Task: estimate the LDA+SOC result for V<sub>6</sub>CuAu (space group Pm-3) (remark: doubtful).
Answer: electronic DOS in a window of about ±0.2 eV centered on the Fermi energy 1.772 states/eV per atom

Task: estimate the HSE06 result for SnSi<sub>9</sub> (space group I-4) (at the lattice parameters of GeSi<sub>9</sub>).
Answer: calculated lowest direct band-gap energy E<sub>dir</sub> 1.751 eV

Q: What does GGA-PBEsol give for GaBr2I (space group P63/mmc)?
A: The electron effective mass is 0.50 m₀.

Task: estimate the GGA-PBEsol result for RbZnP (space group P6<sub>3</sub>/mmc).
Answer: stiffness matrix element C13 10.41 GPa, stiffness matrix element C33 56.46 GPa, stiffness matrix element C44 17.13 GPa, Poisson's ratio (Hill) 0.218, longitudinal acoustic velocity (polycrystalline average) 4.400 km s⁻¹ and polycrystalline transverse sound velocity 2.642 km s⁻¹

Q: What does HSEsol give for Mg<sub>6</sub>La<sub>4</sub>CdAg (space group Fmm2)?
A: The V/N is 26.8 Å3/atom.

Task: estimate the PET-OMAD-S+D3(BJ) (machine-learned potential) result for Cs<sub>2</sub>TeBr<sub>4</sub>I<sub>2</sub> (space group C2/m) (remark: without LO-TO splitting).
Answer: highest Γ-point phonon frequency 198 1/cm

Task: estimate the PET-OMAD-S+D3(BJ) (machine-learned potential) result for YGa<sub>4</sub>N<sub>5</sub> (space group I4/m).
Answer: arithmetic mean of the Voigt and Reuss shear moduli 107.5 GPa, E<sub>VRH</sub> 271.0 GPa, stiffness matrix element C11 386.6 GPa, stiffness matrix element C12 135.0 GPa, stiffness matrix element C13 106.2 GPa and stiffness matrix element C33 264.4 GPa

Task: estimate the GGA-PBEsol result for HgZn<sub>2</sub>Te<sub>3</sub> (space group C222<sub>1</sub>).
Answer: calculated E<sub>gap</sub> 0.46 eV